Calculated properties

When B1 Ca1 N1 Pd1 (No. 129) (+3% isotropic strain within the (110) plane) is calculated with DFT-HSE06 (remark: doubtful), the strain-induced change in total energy is 18.46 meV per atom.
When Cu1 Ti3 (No. 221) (+1% (110) biaxial strain, out-of-plane dimension fixed) is calculated with EAM (force field), the strain-induced change in total energy is 2.380 meV per atom and the mean in-plane stress σ∥ (positive = tensile) is 2.272 GPa.
We ran PET-OMat-S (machine-learned potential) on Cl6 Cu2 In1 Tl1 (No. 148) (uniaxial [11-20] strain of -0.75%) and found that its strain-induced change in total energy is 0.044 meV per atom and its stress along the uniaxial loading direction (positive for tension) is -0.096 GPa.
We ran DFT-PBEsol on H6 Ni1 Pb1 (No. 166) (+1.2% isotropic strain within the (10-10) plane) and found that its strain-induced change in total energy is 0.599 meV per atom and its mean in-plane stress σ∥ (positive = tensile) is 1.028 GPa.
We ran PET-MAD-S 1.6 (machine-learned potential) on Mo1 Ru2 Ti1 (No. 123) (-1.6% isotropic strain within the (100) plane) and found that its strain-induced change in total energy is 7.935 meV per atom and its mean in-plane stress σ∥ (positive = tensile) is -5.418 GPa.
When B1 thallous chloride (-1% isotropic strain within the (110) plane) is calculated with AM05, the strain-induced change in total energy is 0.585 meV per atom and the mean in-plane stress σ∥ (positive = tensile) is -0.293 GPa.
We ran DFT-r2SCAN on La5Ag4Cd (P4/mmm) (+2% biaxial strain in the (001) plane, other dimensions held) (remark: doubtful) and found that its strain-induced change in total energy is 7.326 meV per atom.
When Co3 Cu3 Fe2 (No. 115) (uniaxial strain ∥ [110]: +2%, transverse dimensions constant) is calculated with PET-OMat-S (machine-learned potential), the strain-induced change in total energy is 3.761 meV per atom and the stress along the uniaxial loading direction (positive for tension) is 5.130 GPa.